{"compound": "zinc-blende gallium(III) arsenide", "space_group": "F-43m", "system": "vanadium substituting for Ga, charge -1, spin 3/2, about C3v symmetry, nucleus: As with 3 Ga at 2.42 Å and 1 V at 2.50 Å, 2.5 Å from the atom with the most spin", "method": "r²SCAN on HSE06 geometries", "remark": "the isotropic part lacks core polarization; in a test radical the isotropic part was over 25% off the all-electron value", "A_iso(⁷⁵As) [MHz]": -25.6, "⁷⁵As anisotropic hyperfine constant b (A∥ = a + 2b) [MHz]": -3.31}